Calculated properties

Within DFT (r2SCAN), Au6In2Ga in P-3m1 is found to have an orbital-resolved DOS at EF for Au 5d (eV⁻¹ per Au atom) of 0.098, an orbital-resolved DOS at EF for In 5s (eV⁻¹ per In atom) of 0.068, an orbital-resolved DOS at EF for In 5p (eV⁻¹ per In atom) of 0.48, an orbital-resolved DOS at EF for Ga 4s (eV⁻¹ per Ga atom) of 0.10 and an orbital-resolved DOS at EF for Ga 4p (eV⁻¹ per Ga atom) of 0.43.

Mg4Pd2In in P63/mmc was studied in DFT (r2SCAN), where its orbital-resolved DOS at EF for Pd 4d (eV⁻¹ per Pd atom) equals 0.13, its orbital-resolved DOS at EF for In 5s (eV⁻¹ per In atom) equals 0.046 and its orbital-resolved DOS at EF for In 5p (eV⁻¹ per In atom) equals 0.67.

Ba5Ga2As in I4/mcm was studied in DFT (r2SCAN), where its orbital-resolved DOS at EF for Ba 5d (eV⁻¹ per Ba atom) equals 0.43, its orbital-resolved DOS at EF for Ga 4s (eV⁻¹ per Ga atom) equals 0.017, its orbital-resolved DOS at EF for Ga 4p (eV⁻¹ per Ga atom) equals 0.51, its orbital-resolved DOS at EF for As 4s (eV⁻¹ per As atom) equals 0.004 and its orbital-resolved DOS at EF for As 4p (eV⁻¹ per As atom) equals 0.054.

Within DFT (r2SCAN), WCo2Rh in Amm2 is found to have an orbital-resolved DOS at EF for W 5d (eV⁻¹ per W atom) of 0.35, an orbital-resolved DOS at EF for Co 3d (eV⁻¹ per Co atom) of 0.57 and an orbital-resolved DOS at EF for Rh 4d (eV⁻¹ per Rh atom) of 0.32.